Calculated properties

iridium dinitride in #14, +1.2% isotropic strain within the (010) plane; DFT-PBEsol; energy difference ΔE with respect to the unstrained lattice 7.376 meV per atom; average in-plane stress (σxx + σyy)/2 (tensile > 0) 10.60 GPa
InSe2V in #187, +1.5% shear deformation between [0001] and [1-100]; MACE-MPA-0 (machine-learned potential); energy difference ΔE with respect to the unstrained lattice 0.127 meV per atom; shear stress τ 0.116 GPa
anatase-type NOTa, -1.5% isotropic strain within the (001) plane; BEEF-vdW; energy difference ΔE with respect to the unstrained lattice 7.128 meV per atom; average in-plane stress (σxx + σyy)/2 (tensile > 0) -5.470 GPa
Al2As2InN in #44, -2.25% (100) biaxial strain, out-of-plane dimension fixed; r2SCAN+SOC; energy difference ΔE with respect to the unstrained lattice 14.59 meV per atom; average in-plane stress (σxx + σyy)/2 (tensile > 0) -5.513 GPa